compound & symmetry & system & theory & result \\
\hline
CoSi2 & I4/mcm, tetragonal & under an applied pressure of 4.5 GPa & PBEsol & lowest optical-branch frequency at the BZ center (negative for an imaginary mode) 179.2 cm^-1 \\
RaSnO3 & Pm-3m, cubic & - & LDA & lowest optical-branch frequency at the BZ center (negative for an imaginary mode) 128.3 cm^-1; birefringence n_∥ − n_⊥ relative to the optic axis 0.000 \\
AuLiCuPSe4 & I-4 & +1.5% uniaxial strain along [001] & HSE06 & lowest optical-branch frequency at the BZ center (negative for an imaginary mode) 10.82 cm^-1 \\
Cs2OsO2F4 & C2/m, monoclinic & - & r²SCAN+D3(BJ)-ATM & lowest optical-branch frequency at the BZ center (negative for an imaginary mode) 59.45 cm^-1; mean clamped-ion dielectric constant 2.645; directionally averaged long-wavelength refractive index 1.626 \\
MgCdSeS & Pmm2 & -1.5% biaxial strain in the (001) plane & PBEsol & lowest optical-branch frequency at the BZ center (negative for an imaginary mode) 37.80 cm^-1 \\
Ag2TaAsO6 & P-1, triclinic & - & r2SCAN & lowest optical-branch frequency at the BZ center (negative for an imaginary mode) 31.59 cm^-1; mean clamped-ion dielectric constant 3.991; directionally averaged long-wavelength refractive index 1.998 \\
Mg2MoPt3 & P4/mmm & - & MACE-MPA-0 (machine-learned potential) & lowest optical-branch frequency at the BZ center (negative for an imaginary mode) 60.37 cm^-1 \\
Pb3Hg2Se3Te2 & Cm, monoclinic & constrained to the Cd3Hg2Se3Te2 lattice & r2SCAN & lowest optical-branch frequency at the BZ center (negative for an imaginary mode) 12.95 cm^-1 \\